Simulation summary

B2GP-PLYP-D3(BJ)//ωB97X-D3(BJ) gives gaseous Cu(thd)2⁺ (triplet, cation of: bis(2,2,6,6-tetramethyl-3,5-heptanedionato)copper) (remark: the singlet is spin-contaminated, so the true gap is probably about twice this; a ground state's spin is unsure) an E(singlet) − E(triplet) of 0.02 eV.

B2GP-PLYP-D3(BJ)//ωB97X-D3(BJ) predicts that gaseous MoCl4(thf)2 (name: tetrachlorobis(tetrahydrofuran)molybdenum) (remark: the singlet is spin-contaminated, so the true gap is probably about twice this) has an E(singlet) − E(triplet) of 0.31 eV.

B2GP-PLYP-D3(BJ)//ωB97X-D3(BJ) predicts that gaseous WCl5(py)⁻ (triplet, anion of: pentachloro(pyridine)tungsten) (remark: the singlet is spin-contaminated, so the true gap is probably about twice this) has an E(singlet) − E(triplet) of 0.31 eV.

PBE0-D3(BJ)//ωB97X-D3(BJ) predicts that gaseous CoCp(C2Me2) (name: (2-butyne)(cyclopentadienyl)cobalt) (remark: the singlet is spin-contaminated, so the true gap may differ much; a ground state's spin is unsure) has an E(singlet) − E(triplet) of 0.24 eV.